| Crystal | Symmetry | Functional | Remark | Theoretical E_g [eV] | experimental value |
|---|---|---|---|---|---|
| MnFeSiO4 | Pnma, #62 | r²SCAN+U | - | 2.43 | - |
| LiNbO2 | P63/mmc, #194 | hybrid DFT (HSE06) | - | 2.44 | - |
| MoCoSi | Pnma, #62 | DFT (r2SCAN) | - | 0.00 | - |
| HoAlO3 | Pnma | DD-r²SCANH | 4f levels left out | 8.91 | - |
| TeSe | P3121 | hybrid DFT (HSE06) | - | 0.70 | Se0.5Te0.5 (alloy, P3121): optical gap = 0.75 eV (approximate, nominal composition, optical absorption) |
| RhCu8 | I4/mmm, #139 | DFT (r2SCAN) | - | 0.00 | - |
| BaGe2 | Pnma, #62 | G0W0 with spin-orbit coupling | - | 1.11 | band gap = 1.0 eV (orthorhombic) |
| orthorhombic Sr2Si | - | G0W0 with spin-orbit coupling | - | 0.91 | - |
| ZrAuIn | P-62c, #190 | DFT (r2SCAN) | - | 0.00 | - |
| LaAs2 | P21/c, #14 | hybrid DFT (HSE06) | - | 0.42 | - |
| struvite-(K) (KMgPO4·6H2O) | - | hybrid DFT (HSE06) | - | 6.62 | - |
| RbGe3As3 | Pnma, #62 | hybrid DFT (HSE06) | - | 1.48 | - |